At the r²SCAN level, interstitial C in Mo3Si (Pm-3n) (under 1 bar each of CH4 and H2, if no compound forms) (remark: not checked against measurements) shows a base-10 logarithm of the solid solubility of carbon at 100 °C in atoms per matrix atom of -55.5, a base-10 logarithm of the solid solubility of carbon at 400 °C in atoms per matrix atom of -28.1 and a base-10 logarithm of the solid solubility of carbon at 800 °C in atoms per matrix atom of -15.2.